Compound; Space group; System; Theory; Result
Sc2AlN; C2/c; (31-1) surface; DFT-r2SCAN; surface energy per unit area 1.32 J m⁻²
ordered Ga0.75Al0.25N; Pm; (013) face; DFT-r2SCAN; surface energy per unit area 2.09 J m⁻²
Mn3Fe; P4/mmm; -; DFT-r2SCAN; ΔE_f 0.05 eV/atom
NbMo4; C2/m; (20-1) face; DFT-r2SCAN; surface energy per unit area 3.13 J m⁻²